Simulation summary

compound	symmetry	case	theory	remark	result
Fe5 Ga1 Ni6	C2/m, No. 12	-	PBEsol	-	Ni–neighbour distance averaged over the 12 closest atoms 2.489 Å
VGaO2	-	(11-20) film, about 8 Å thick (on the ordered crystal's own axes), with In for the outermost Ga	LDA+U	doubtful: the cells may be in different spin or electronic states, so their differences needn't come from the stated change	density of states within about 0.2 eV of the Fermi energy 0.243 states/eV per atom
Cu1 In1 Mg1 Te3	Cm, No. 8	-	MS0	-	electron effective mass m* 0.11 m0
Cd3 Mg2 S1 Te4	Cm, No. 8	substitutional Be impurity at the Mg site, 1 in 6	r²SCAN	-	unit cell dimension a 7.695 Å; cell length b 22.39 Å; c lattice constant 4.484 Å; mean shortest interatomic distance from the doping site 2.115 Å; relative variation of the volume per atom -2.577 %
Ag2 Cu5 Pt1	Cm, No. 8	-	HSE06	-	density of states within about 0.4 eV of the Fermi energy 0.243 states/eV per atom
Au1 Ca2 Sr2	C2/m, No. 12	neutral vacant Ca site (site 2 of 2), 30-atom cell	r2SCAN+SOC	doubtful: a label or description may not fit the structure that was computed	density of states within about 0.4 eV of the Fermi energy 0.941 states/eV per atom
Cl6 Li1 Ti1 Tl2(10-10) surface	P-3m1, No. 164	5.9 Å film	r²SCAN	-	magnetization M 0.10 μB/atom
Al5 Hf1 Ni1	P4/mmm, No. 123	neutral vacant Ni site, 28-atom cell	r2SCAN+rVV10	-	density of states within about 0.4 eV of the Fermi energy 0.347 states/eV per atom